## smithsonite (zinc carbonate) (R3̄c), native Zn interstitial
HSE06 results
remark: further charges may be stable
E(+2/+1) - E_VBM: 3.29 eV
E_CBM - E(+2/+1): 2.54 eV
E(+1/0) - E_VBM: 3.83 eV
E_CBM - E(+1/0): 1.99 eV

## ordered Mg₀.₄Zn₀.₆Se₀.₂S₀.₈ (I4̄m2), Co on the Mg site
r2SCAN with HSE06 band edges results
remark: further charges may be stable
E(+1/0) - E_VBM: 0.42 eV
E_CBM - E(+1/0): 3.11 eV
E(0/-1) - E_VBM: 3.04 eV
E_CBM - E(0/-1): 0.49 eV

## ordered GeSe₀.₅S₀.₅ (P2₁/m), interstitial H
r2SCAN+rVV10 with HSE06 band edges results
E(+1/-1) - E_VBM: 0.74 eV
E_CBM - E(+1/-1): 0.80 eV

## barium trimolybdate (BaMo₃O₁₀) (P2₁/c), Ba vacancy defect
r2SCAN with HSE06 band edges results
E(+4/+3) - E_VBM: 0.50 eV
E_CBM - E(+4/+3): 3.26 eV
E(+3/+2) - E_VBM: 1.28 eV
E_CBM - E(+3/+2): 2.49 eV
E(+2/-2) - E_VBM: 1.71 eV
E_CBM - E(+2/-2): 2.05 eV

## hafnium silicate (HfSiO₄) (I4₁/amd), P on the Si site paired with a Hf vacancy defect
PBE0 results
remark: P_Si–v_Hf(-5) may not be converged; P_Si–v_Hf can rearrange into a lower defect
E(-3/-5) - E_VBM: 6.95 eV

## zinc oxide (ZnO), N on the O site paired with an O vacancy defect
HSE06 results
E(+2/+1) - E_VBM: 0.55 eV
E_CBM - E(+2/+1): 1.98 eV
E(+1/-1) - E_VBM: 2.12 eV
E_CBM - E(+1/-1): 0.41 eV

## Hg₂AgBS₄ (Pmn2₁), Li on the Hg site
r2SCAN with HSE06 band edges results
E(+1/-1) - E_VBM: 0.37 eV
E_CBM - E(+1/-1): 1.27 eV

## AgYTe₂ (P4̄2₁m), F on the Te site
HSE06 results
remark: further charges may be stable
E(+1/-1) - E_VBM: 1.33 eV
E_CBM - E(+1/-1): 0.12 eV

## diamond cubic Si (Fd-3m), Ga on Si's site next to interstitial C
HSE06 results
E(0/-1) - E_VBM: 0.77 eV
E_CBM - E(0/-1): 0.38 eV

## TmLaO₃ (Pnma), Mn on the Tm site
HSE06 results
remark: further charges may be stable; 4f levels left out
E(+1/0) - E_VBM: 2.05 eV
E_CBM - E(+1/0): 4.40 eV
E(0/-1) - E_VBM: 2.71 eV
E_CBM - E(0/-1): 3.74 eV
E(-1/-2) - E_VBM: 6.42 eV
E_CBM - E(-1/-2): 0.03 eV

## C₁₆H₁₃ClO₂S (P1̄), F on the O site, site 2i at 0.31 0.68 0.3
HSE06 results
E(+1/0) - E_VBM: 0.90 eV
E_CBM - E(+1/0): 2.57 eV
E(0/-1) - E_VBM: 1.65 eV
E_CBM - E(0/-1): 1.83 eV

## Hg₂AsO₄F (C2/c), Li on the Hg site, site 8f at 0.15 0.39 0.84
r2SCAN with HSE06 band edges results
remark: further charges may be stable
E(0/-1) - E_VBM: 0.74 eV
E_CBM - E(0/-1): 1.47 eV

## orthorhombic perovskite calcium zirconium sulfide, La on the Ca site
HSE06 results
E(+1/0) - E_VBM: 2.03 eV
E_CBM - E(+1/0): 0.00 eV

## chalcopyrite ZnGeAs2 (I-42d), Tm on Zn's site
r2SCAN with HSE06 band edges results
remark: further charges may be stable; 4f levels left out
E(+1/0) - E_VBM: 1.03 eV
E_CBM - E(+1/0): 0.00 eV

## SiSeS (C2/m), P on the Si site
HSE06 results
E(+1/0) - E_VBM: 1.70 eV
E_CBM - E(+1/0): 1.44 eV
E(0/-1) - E_VBM: 1.99 eV
E_CBM - E(0/-1): 1.15 eV

## NaKTe (Pnma), Sr on the K site
r2SCAN+rVV10 with HSE06 band edges results
remark: further charges may be stable
E(+1/0) - E_VBM: 2.84 eV
E_CBM - E(+1/0): 0.06 eV

## Al₄Y₂Sr₆O₁₅ (C2), F on the O site, site 4c at 0.07 0.61 0.69
r2SCAN with HSE06 band edges results
remark: further charges may be stable
E(+1/-1) - E_VBM: 5.09 eV
E_CBM - E(+1/-1): 0.63 eV

## Sr3SbBO3 (P63/mmc), Be on B's site
r2SCAN with HSE06 band edges results
remark: further charges may be stable
E(0/-1) - E_VBM: 0.64 eV
E_CBM - E(0/-1): 2.29 eV

## TiBa₄N₄ (P1̄), N vacancy defect, site 2i at 0.08 0.64 0.14
HSE06 results
remark: further charges may be stable
E(+2/+1) - E_VBM: 0.61 eV
E_CBM - E(+2/+1): 1.06 eV
E(+1/0) - E_VBM: 1.66 eV
E_CBM - E(+1/0): 0.01 eV

## wolframite indium niobate, Nb vacancy defect
HSE06 results
remark: further charges may be stable
E(-4/-5) - E_VBM: 2.73 eV
E_CBM - E(-4/-5): 2.14 eV

## monoclinic zirconia (P2₁/c), interstitial F
r2SCAN results
remark: the host may rearrange around F_i(0); F_i can rearrange into a lower defect
E(0/-1) - E_VBM: 0.65 eV

## ordered ZnSe₀.₅S₀.₅ (P3m1), Al on the Zn site, site 1b at 1/3 2/3 0.48
r2SCAN with HSE06 band edges results
E(+1/0) - E_VBM: 2.63 eV
E_CBM - E(+1/0): 0.03 eV

## TiSrN₂ (P4/nmm), Sr vacancy defect
HSE06 results
remark: further charges may be stable
E(+1/-2) - E_VBM: 0.27 eV
E_CBM - E(+1/-2): 1.69 eV

## ordered Mg₀.₅Cd₀.₂₅Zn₀.₂₅O (I4̄2m), O vacancy defect
HSE06 results
remark: further charges may be stable
E(+2/+1) - E_VBM: 1.59 eV
E_CBM - E(+2/+1): 1.40 eV
E(+1/0) - E_VBM: 1.76 eV
E_CBM - E(+1/0): 1.22 eV